Calculated properties

We ran DFT-r2SCAN on LiScSe2 in Fd-3m, No. 227 and found that its high-frequency dielectric constant ε_∞ is 7.24. When BiO(IO3) in Pca21 is calculated with DFT-r2SCAN, the high-frequency dielectric constant ε_∞ is 5.28. We ran DFT-r2SCAN on BiSeCl in Pnma, No. 62 and found that its high-frequency dielectric constant ε_∞ is 8.02. When HgAlS2 in P21/c, No. 14 is calculated with DFT-r2SCAN, the high-frequency dielectric constant ε_∞ is 6.18. We ran DFT-r2SCAN on tetragonal CsN3 in I4/mcm and found that its high-frequency dielectric constant ε_∞ is 2.54, its lowest optical phonon frequency at Γ is 46 cm-1 and its highest zone-centre vibrational frequency including the LO shift is 2143 cm-1. We ran DFT-r2SCAN on KCaBi in P4/nmm, No. 129 and found that its high-frequency dielectric constant ε_∞ is 6.15. When KAsF6 in P312 is calculated with DFT-r2SCAN, the high-frequency dielectric constant ε_∞ is 1.79. We ran DFT-r2SCAN on NaBeSb in P63/mmc, No. 194 and found that its high-frequency dielectric constant ε_∞ is 8.64.